First-principles data

At the MACE-MPA-0 (machine-learned potential) level, NbReGe4 (C2/m) (remark: without LO-TO splitting) shows a highest phonon wavenumber at q = 0 (without LO–TO splitting) of 214 cm-1.
At the EAM (force field) level, trigonal FeCoNi (P3m1) (remark: without LO-TO splitting) shows a highest phonon wavenumber at q = 0 (without LO–TO splitting) of 266 cm-1.
According to SevenNet-l3i5 (machine-learned potential), monoclinic ScGaO3 (C2/m) (remark: without LO-TO splitting) has a highest phonon wavenumber at q = 0 (without LO–TO splitting) of 692 cm-1.
At the PET-OMAD-S+D3(BJ) (machine-learned potential) level, monoclinic In3Se2S (Cm) (remark: without LO-TO splitting) shows a highest phonon wavenumber at q = 0 (without LO–TO splitting) of 299 cm-1.
According to PBE, tetragonal HfTiN2 (P4/nmm) (remark: without LO-TO splitting) has a highest phonon wavenumber at q = 0 (without LO–TO splitting) of 603 cm-1.
According to PET-OMat-S+D3(BJ) (machine-learned potential), monoclinic HfSnS2Se2 (Pm) (remark: without LO-TO splitting) has a highest phonon wavenumber at q = 0 (without LO–TO splitting) of 312 cm-1.
At the SevenNet-l3i5 (machine-learned potential) level, monoclinic GeSi3C (Cm) (remark: doubtful: it relaxed to a cell whose proportions differ from the given one's by over 8%; without LO-TO splitting) shows a highest phonon wavenumber at q = 0 (without LO–TO splitting) of 696 cm-1.
At the PET-OMat-S (machine-learned potential) level, rhombohedral In5P3As2 (R3m) (remark: without LO-TO splitting) shows a highest phonon wavenumber at q = 0 (without LO–TO splitting) of 308 cm-1.
At the PET-OMat-S (machine-learned potential) level, trigonal AuCuSn2 (P-3m1) (remark: without LO-TO splitting) shows a highest phonon wavenumber at q = 0 (without LO–TO splitting) of 201 cm-1.
According to PET-OMat-S (machine-learned potential), monoclinic TiTaGe2Si2 (C2) (remark: without LO-TO splitting) has a highest phonon wavenumber at q = 0 (without LO–TO splitting) of 362 cm-1.
At the PET-MAD-S 1.6 (machine-learned potential) level, orthorhombic CsLaCdN2 (Cmc21) (remark: without LO-TO splitting) shows a highest phonon wavenumber at q = 0 (without LO–TO splitting) of 498 cm-1.
At the MACE-MPA-0 (machine-learned potential) level, orthorhombic MnCoPdNi (Pmm2) (remark: without LO-TO splitting) shows a highest phonon wavenumber at q = 0 (without LO–TO splitting) of 216 cm-1.
At the PET-OMat-S (machine-learned potential) level, trigonal AgCuBr2 (P3m1) (remark: without LO-TO splitting) shows a highest phonon wavenumber at q = 0 (without LO–TO splitting) of 156 cm-1.
According to EAM (force field), orthorhombic CoNi2Cu (Pmm2) (remark: without LO-TO splitting) has a highest phonon wavenumber at q = 0 (without LO–TO splitting) of 311 cm-1.
According to SevenNet-l3i5 (machine-learned potential), orthorhombic Hf3CN2 (Immm) (remark: without LO-TO splitting) has a highest phonon wavenumber at q = 0 (without LO–TO splitting) of 616 cm-1.
According to PBE, Mg2CdZnO4 (P3m1) (remark: without LO-TO splitting) has a highest phonon wavenumber at q = 0 (without LO–TO splitting) of 603 cm-1.